DFT results

CeCu2SiGe (space group I4mm) (+1.6% biaxial strain in the (100) plane, other dimensions held) was studied in DFT (PBEsol), where its magnetic moment per atom equals 0.1 μB/atom.